At the r2SCAN ΔSCF level, a Ru substitutional on Ga in ZB gallium(III) arsenide (charge +1, atom: As with 1 Ru at 2.37 Å and 3 Ga at 2.50 Å, 2.4 Å from the defect) (remark: such values missed their lab check; one k-point can split like atoms by about 0.3 eV) shows an EB(As 3d) − EB(As 3d, perfect crystal) of 0.32 eV, an initial-state term of ΔEB(As 3d) (defective minus perfect crystal) of 0.47 eV and a core-hole screening component of the arsenic 3d XPS chemical shift vs. the defect-free crystal of -0.15 eV.